crystal & symmetry & system & functional & remark & isotropic ²⁹Si hyperfine coupling a [MHz] & axial ²⁹Si hyperfine coupling b (A∥ = a + 2b) [MHz] \\
\hline
α-quartz SiO2 & P3221 & C on O's site next to S on O's site, charge +1, spin 1/2, about C1 symmetry, nucleus: Si with 3 O at 1.60 to 1.64 Å and 1 C at 1.86 Å, 1.86 Å from the atom with the most spin & r2SCAN on HSE06 geometries & the isotropic part lacks core polarization & 34.8 & -2.32 \\
3C-SiC & F-43m & B on Si's site next to a vacancy of Si, 3C polytype, charge -1, spin 1, about Cs symmetry, nucleus: Si with 4 C at 1.85 to 1.90 Å, 3.72 Å from the atom with the most spin, mean of 4 alike & DD-PBE0 on HSE06 geometries & the ground state is unsure; may be spin-contaminated; the isotropic part lacks core polarization & 13.3 & 0.28 \\
c-silicon & - & defect pair of a substitutional Te atom and a substitutional Pt atom, charge +1, spin 1/2, about Cs symmetry, nucleus: Si with 4 Si at 2.35 to 2.36 Å, 5.88 Å from the atom with the most spin, mean of 2 alike & HSE06 & the isotropic part lacks core polarization & -23.7 & -4.12 \\
beta-Si3N4 & P63/m & Ge on Si's site next to Mg on Si's site, charge -1, spin 1/2, about Cs symmetry, nucleus: Si with 4 N at 1.72 to 1.73 Å, 1.73 Å from the atom with the most spin & PBEsol on HSE06 geometries & the isotropic part lacks core polarization & 21.0 & 0.45 \\
hafnon (hafnium silicate) & - & Fe-on-Hf substitution, charge 0, spin 3, about C1 symmetry, nucleus: Si with 4 O at 1.59 to 1.67 Å, 3.28 Å from the atom with the most spin & HSE06 & the ground state is unsure; the isotropic part lacks core polarization & 4.45 & -0.32 \\
zinc-blende SiGe & F-43m & P on Ge's site next to interstitial O, an ordered alloy, charge 0, spin 1/2, about Cs symmetry, nucleus: Si with 4 Ge at 2.40 to 2.41 Å, 5.94 Å from the atom with the most spin, mean of 2 alike & PBEsol on HSE06 geometries & this charge is never the stable one; probably depends on the cell's size; sensitive to the k-mesh; the isotropic part lacks core polarization & -15.6 & -0.69 \\